Computed values

* Mg2AgAlS4 in Aem2: HSE06 theoretical E_g 2.77 eV
* tetragonal Ba2CaSe2F2 in P-4m2: PBEsol elastic stiffness constant C33 68.17 GPa, elastic stiffness constant C44 19.20 GPa, ν_VRH 0.317, polycrystalline longitudinal sound velocity 3.883 km/s, polycrystalline transverse sound velocity 2.009 km/s, Debye temperature from elastic constants 225.9 K
* trigonal CaSnTeO6 in P312: PBEsol volume 13.5 Å^3/atom
* monoclinic Zr4Mg in C2/m: r2SCAN volume 23.0 Å^3/atom
* orthorhombic B7N3P3As in Imm2, +2.4% strain along [001], no Poisson relaxation: PET-OMAD-S+D3(BJ) (machine-learned potential) strain energy 7.480 meV/atom, applied uniaxial stress (σ > 0 for tension) 10.65 GPa
* PuRu3C in Pm-3m: LDA theoretical E_g 0.00 eV
* double perovskite barium erbium niobate: r2SCAN largest single-site spin moment (m_max) 2.852 Bohr magnetons
* tetragonal MgPtAu6 in I4/mmm: EAM (force field) (remark: without LO-TO splitting) maximum zone-center phonon frequency (no LO-TO splitting) 331 cm^-1
* rhombohedral Zr3Ge2SiN8 in R3m: SevenNet-0 (machine-learned potential) incompressibility 208 GPa
* double perovskite LiLa2TaO6: HSE06+BSE (remark: doubtful) lowest direct exciton binding energy 0.854 eV, energy of the first bright exciton 4.991 eV, RI at 589 nm (incl. excitons) 2.179
* Ni4ZnO8 in R-3m: r2SCAN average DOS within approximately ±0.4 eV of the Fermi level 0.289 states/eV per atom, spin polarization around the Fermi energy 11.69 %, largest single-site spin moment (m_max) 1.631 Bohr magnetons
* rhombohedral cesium hexafluorouranate(V) in R-3: PBEsol+U largest single-site spin moment (m_max) 1.092 Bohr magnetons
* trigonal Cd5ZnS2Te4 in P3m1: SOGGA incompressibility 49 GPa
* trigonal Ca2SbI in P3m1: PET-OMat-S+D3(BJ) (machine-learned potential) elastic stiffness constant C11 44.24 GPa, elastic stiffness constant C12 17.29 GPa, elastic stiffness constant C13 17.06 GPa, elastic stiffness constant C33 54.92 GPa, elastic stiffness constant C44 -3.15 GPa
* rhombohedral LiLa2FeO6 in R-3, -0.75% strain applied along the [0001] axis: r2SCAN (remark: not the ground state) volume 11.2 Å^3/atom
* C24H14N2O2Se2 in P21/c: HSE06+D3 (remark: doubtful: two programs disagree under rVV10) m_e* 4.54 m₀
* rhombohedral PbTl2Se2O8 in R-3m: PBEsol incompressibility 36 GPa
* rhombohedral V3Ru4Zn in R-3m: PBEsol (remark: without LO-TO splitting) maximum zone-center phonon frequency (no LO-TO splitting) 264 cm^-1
* trigonal ZrSn4S4Se6 in P3m1: HSE06+D3(BJ) strong-absorption edge at α = 10 × 10⁴ cm⁻¹ 2.342 eV, reflectivity R(λ = 589 nm) 30.90 %, index of refraction at 589 nm 3.487, absorption index k at 589 nm 0.225, index of refraction at 193 nm 2.571, absorption index k at 193 nm 2.372
* monoclinic Co2Cu3Ni3 in Pm: TASK theoretical E_g 0.00 eV
* trigonal RbLiGeF6 in P312: r2SCANh volume 15.2 Å^3/atom
* Pd5Pt4 in C2/m: r2SCAN theoretical E_g 0.00 eV
* tetragonal Cs2NbBr4I2 in I4/mmm: r2SCAN average DOS within approximately ±0.2 eV of the Fermi level 1.167 states/eV per atom
* Cr2GaC MAX phase in P63/mmc, -3% biaxial strain in the (0001) plane: PET-MAD-S 1.6 (machine-learned potential) volume 10.4 Å^3/atom